amorphous SiO2 terminated with free OH groups at 1.4 per nm², etch step (*O)3SiF + HF(g) + H2O(g) → (*O)2SiF2 + *OH + H2O(g) (HF breaking the Si-O back bond, with H2O as the proton's relay), at the Si that starts bonded to F at 1.58, O at 1.62, O at 1.64 and O at 1.66 Å, whose 1.66 Å bond breaks, 1.45 nm² cell / r2SCAN+rVV10 (remark: one patch of a glass that a learned potential made; one site of one small amorphous model; the surface is metastable, as it has a lower form) / Si-F distance at the transition state (a bond that the reaction forms): 2.16 Å / O-H distance at the transition state (a bond that the reaction forms, shorter of two): 1.32 Å / O-H distance at the transition state (a bond that the reaction forms, longer of two): 2.56 Å / fluorine–hydrogen separation in the transition state for the bond that breaks: 1.05 Å / oxygen–hydrogen separation in the transition state for the bond that breaks: 0.97 Å / silicon–oxygen separation in the transition state for the bond that breaks: 1.71 Å